Calculated properties

Q: What does GGA-PBEsol give for the (0 1 0) Bi2Sb2STe5 surface (space group Cm) (4.3 Å thin film)?
A: The nearest-neighbor distance averaged over all atoms is 2.706 Å, the distance between the top and bottom atomic planes of the slab is 3.968 Å and the minimum distance between any two atoms is 2.436 Å.

Task: estimate the MACE-MPA-0 (machine-learned potential) result for V_N^{×} (site 2 of 4) in Sn3N4 (space group P31c) (supercell size: 28 atoms, chemical potential limit: N-rich).
Answer: formation energy E_f 0.14 eV

Q: What does MACE-MPA-0 (machine-learned potential) give for the (010) surface of Ni2AlAs (space group Pmc21) (11.4 Å film)?
A: The E_surf is 0.87 J m⁻².

Task: estimate the PET-OMat-S (machine-learned potential) result for FeCo2Si6 (space group P-3m1).
Answer: formation energy per atom -0.38 eV atom⁻¹

Q: What does DFT-LDA give for a two-dimensional structure of CuScAsCl (space group R3m) (2-layer)?
A: The magnetization M is 0.00 μB/atom.

Q: What does GGA-PBE give for the (0 0 1) PbSeO3 surface (space group P2_1/m) (12.8 Å thin film)?
A: The ionization potential is 5.86 eV.

Q: What does PBE+D3(BJ) give for In_Hf (site 1 of 2) in Hf2ZrSSe5 (space group P3m1) (on 1 of 14 sublattice sites)?
A: The lattice parameter a is 3.712 Å, the lattice parameter c is 17.97 Å, the average of the 6 shortest interatomic distances from the doping site is 2.762 Å and the relative change in mean atomic volume is -0.215 %.

Q: What does GGA-PBEsol give for Cs3BiSbBr9 (space group P3m1)?
A: The formation energy per atom is -1.37 eV atom⁻¹.

Task: estimate the DFT-LDA result for a thin (110)-oriented layer of LaCd (approximately 11 Å thick, with Hg on the outermost Cd sites).
Answer: E_vac − EF 3.21 eV

Q: What does r²SCAN give for Mo3Co3Sn2Si2 (space group Pm)?
A: The avg. NN distance (Sn) is 2.455 Å.

Task: estimate the GGA-PBEsol result for the (101) surface of Ni2B (space group I4/mcm) (8.0 Å film).
Answer: E_vac − EF 4.96 eV

Task: estimate the r²SCAN result for Rb2KAsClF5 (space group I4mm).
Answer: density 2.687 g cm⁻³, nearest-neighbor distance averaged over all atoms 2.306 Å, lattice parameter a 6.320 Å, lattice parameter c 12.85 Å, avg. NN distance (F) 1.951 Å and avg. NN distance (Cl) 3.198 Å

Task: estimate the GGA-PBE result for the (10-10) surface of NaSrP (space group P-62m) (20.0 Å film).
Answer: nearest-neighbor distance averaged over all atoms 2.975 Å, distance between the top and bottom atomic planes of the slab 18.71 Å and minimum distance between any two atoms 2.828 Å

Task: estimate the PET-OMat-S (machine-learned potential) result for Ga3ScAl2N6 (space group P31m).
Answer: cell volume per atom 11.8 Å³/atom

Q: What does PET-OMat-S (machine-learned potential) give for Cd3Hg3Se2STe3 (space group Cm)?
A: The Hill-averaged shear modulus GH is 12.70 GPa, the E_VRH is 34.34 GPa, the frequency of the highest optical mode at Γ in the computed cell is 238.2 cm^-1, the enthalpy of mixing ΔH_mix from the R3m end members CdHgSeTe and CdHgSTe is -0.662 meV/atom, the ν (Hill average) is 0.352 and the isotropic aggregate VP is 2.958 km s⁻¹.

Task: estimate the MACE-MPA-0 (machine-learned potential) result for EuZn2P2 (space group P-3m1).
Answer: formation energy per atom -0.75 eV atom⁻¹